First-principles data

| formula | space group | theory | elastic shear modulus [GPa] | Young modulus [GPa] |
|---|---|---|---|---|
| Sb3 Sc3 Zr2 | P63/mcm, #193 | r2SCAN | 50 | 128 |